With r²SCAN, we obtain for the chromium vanadium oxide CrV₂O₄ (I4₁/amd, tetragonal) a ρ_calc of 4.96 g cm⁻³, a decomposition energy ΔEd (compound minus competing phases) of 101 meV per atom, a cohesive energy of 5.83 eV atom⁻¹ and a total DOS at the Fermi energy of 0.38 per eV per atom.
Calculations on the lanthanum indium oxide La₃InO₆ (Cmc2₁, orthorhombic) with r2SCAN+rVV10 yield a ρ_calc of 6.40 g cm⁻³, a decomposition energy ΔEd (compound minus competing phases) of 42 meV per atom and a cohesive energy of 6.50 eV atom⁻¹.